DFT results

1. tetragonal BeSe [P4/nmm], neutral Be monovacancy (VBe), 64-atom cell: HSE06+D3(BJ) (remark: doubtful) cell spin magnetic moment 2 μ_B